Computed values

BaAu₂Ga (space group R3̄m, No. 166)
functional: HSE06 hybrid DFT
enthalpy of formation: -0.56 eV per atom

ordered HfSi₀.₇₅Ge₀.₂₅ (space group Pmm2, No. 25)
functional: DFT (PBEsol)
enthalpy of formation: -0.48 eV per atom

MnNi₂Al₃ (space group P4/mmm, No. 123)
functional: AM05
enthalpy of formation: -0.54 eV per atom

Fe₂CoPb (space group F4̄3m, No. 216)
functional: BEEF-vdW
volume: 14.5 Å³/atom

HfAuCuAl (space group F-43m)
functional: DFT (PBEsol)
volume: 16.1 Å³/atom

PbSn (space group R-3m), -1% uniaxial strain along [1-100]
functional: DFT (PBEsol)
volume: 38.0 Å³/atom

CsSr₂O₆I (space group R3̄, No. 148)
functional: DFT (PBEsol)
elastic stiffness constant C33: 91.38 GPa
elastic stiffness constant C44: 23.25 GPa
Hill-averaged Poisson ratio: 0.296
longitudinal sound speed in the polycrystalline material: 4.221 km/s
transverse wave speed cT in a polycrystalline solid: 2.273 km/s
Debye temperature (elastic): 290.3 K

MnHg3Se4 (space group P-42m)
functional: DFT (PBEsol)
net magnetic moment μ: 0.00 Bohr magnetons per atom

YSn₃As₄ (space group Pm3̄m, No. 221)
functional: DFT (PBEsol)
transverse wave speed cT in a polycrystalline solid: 2.430 km/s
Debye temperature (elastic): 280.3 K

Pb₅HgSe₆ (space group C2/m, No. 12)
functional: DFT (PBEsol)
enthalpy of formation: -0.45 eV per atom

BaAu2Sn2 (space group I4/mmm), +3% shear strain between [110] and [001]
functional: MACE-MPA-0 (machine-learned potential)
E_strain: 1.733 meV/atom
shear stress: 0.675 GPa

InAlS2 (space group Ima2)
functional: r2SCAN+D3(BJ)
low-frequency dielectric constant: 23.3